{"compound": "amorphous Zn69W20In6Ga5 oxide", "method": "r2SCAN with HSE06's shift", "remark": "a learned potential made the glass", "refractive index (633 nm)": 2.020}
{"compound": "amorphous B₀.₆₃₂C₀.₃₆₈:H (5 at.% H, density 2.360 g/cm³)", "method": "r2SCAN+rVV10", "remark": "a learned potential made the glass", "Young's modulus of elasticity [GPa]": 304, "mean coordination number ⟨r⟩": 4.49, "mean bond length [Å]": 1.667, "energy of formation ΔE_f [eV atom⁻¹]": 0.317, "pressure (−Tr(σ)/3) [GPa]": 0.45}
{"compound": "amorphous Se-Te-As (39 at.% Te and 20 at.% As, balance Se)", "method": "r2SCAN with HSE06's shift", "remark": "a learned potential made the glass", "refractive index (1550 nm)": 3.815}
{"compound": "amorphous SiLaON (28.1 at.% Si, 9.4 at.% La, 46.9 at.% O and 15.6 at.% N)", "method": "r2SCAN meta-GGA", "remark": "a learned potential made the glass", "static dielectric constant": 11.7}
{"compound": "amorphous SiAlZrON (21.1 at.% Si, 12.6 at.% Al, 6.9 at.% Zr, 28.5 at.% O and 30.9 at.% N)", "method": "r2SCAN meta-GGA", "remark": "a learned potential made the glass", "static dielectric constant": 10.8}
{"compound": "amorphous AsSbSe₃", "method": "r2SCAN meta-GGA", "remark": "a learned potential made the glass", "static dielectric constant": 17.1}
{"compound": "amorphous Co-Fe-Y (22 at.% Fe and 20 at.% Y, balance Co)", "method": "r2SCAN meta-GGA", "remark": "a learned potential made the glass", "gravimetric density [g/cm3]": 7.121, "mean coordination number ⟨r⟩": 12.1, "mean bond length [Å]": 2.734, "energy of formation ΔE_f [eV atom⁻¹]": 0.0212}
{"compound": "amorphous Si69N31 at 2.279 g/cm³", "method": "r2SCAN+rVV10", "remark": "a learned potential made the glass", "Young's modulus of elasticity [GPa]": 126, "mean coordination number ⟨r⟩": 3.62, "mean bond length [Å]": 2.072, "energy of formation ΔE_f [eV atom⁻¹]": -0.359, "pressure (−Tr(σ)/3) [GPa]": -4.8}
{"compound": "amorphous Zn41Ge30W18In11 oxide", "method": "r2SCAN with HSE06's shift", "remark": "a learned potential made the glass", "computed E_g (Tauc) [eV]": 3.91, "refractive index (633 nm)": 1.911}
{"compound": "amorphous zinc germanium tin oxide (Ge/(Zn+Ge+Sn) = 0.3, Sn/(Zn+Ge+Sn) = 0.09)", "method": "r2SCAN+rVV10", "remark": "a learned potential made the glass", "gravimetric density [g/cm3]": 5.279, "Young's modulus of elasticity [GPa]": 85.7, "mean number of nearest neighbours around a cation": 4.47, "mean bond length [Å]": 1.940, "energy of formation ΔE_f [eV atom⁻¹]": -1.66}
{"compound": "amorphous silicon aluminum oxide (Al/(Si+Al) = 0.4)", "method": "r2SCAN+rVV10", "remark": "a learned potential made the glass", "gravimetric density [g/cm3]": 2.418, "Young's modulus of elasticity [GPa]": 77.6, "mean number of nearest neighbours around a cation": 4.08, "mean bond length [Å]": 1.687, "energy of formation ΔE_f [eV atom⁻¹]": -3.01}
{"compound": "amorphous lead niobium tellurium oxide (Nb/(Pb+Nb+Te) = 0.44, Te/(Pb+Nb+Te) = 0.06)", "method": "r2SCAN+rVV10", "remark": "a learned potential made the glass", "gravimetric density [g/cm3]": 6.396, "Young's modulus of elasticity [GPa]": 38.7, "mean number of nearest neighbours around a cation": 5.39, "mean bond length [Å]": 2.234, "energy of formation ΔE_f [eV atom⁻¹]": -2.20}
{"compound": "amorphous zinc silicon tungsten oxide (Si/(Zn+Si+W) = 0.28, W/(Zn+Si+W) = 0.17)", "method": "r2SCAN+rVV10", "remark": "a learned potential made the glass", "gravimetric density [g/cm3]": 4.973, "Young's modulus of elasticity [GPa]": 71.1, "mean number of nearest neighbours around a cation": 4.34, "mean bond length [Å]": 1.864, "energy of formation ΔE_f [eV atom⁻¹]": -2.20}
{"compound": "amorphous zinc silicon tungsten oxide (Si/(Zn+Si+W) = 0.3, W/(Zn+Si+W) = 0.14)", "method": "r2SCAN with HSE06's shift", "remark": "a learned potential made the glass", "computed E_g (Tauc) [eV]": 4.24, "refractive index (633 nm)": 1.820}
{"compound": "amorphous zinc tin gallium oxide (Sn/(Zn+Sn+Ga) = 0.25, Ga/(Zn+Sn+Ga) = 0.21)", "method": "r2SCAN meta-GGA", "remark": "a learned potential made the glass", "static dielectric constant": 14.0}
{"compound": "amorphous Si₀.₃₃₇C₀.₆₆₃:H (5 at.% H, density 2.841 g/cm³)", "method": "r2SCAN with HSE06's shift", "remark": "a learned potential made the glass; this method failed a lab check: refractive index", "refractive index (633 nm)": 2.977}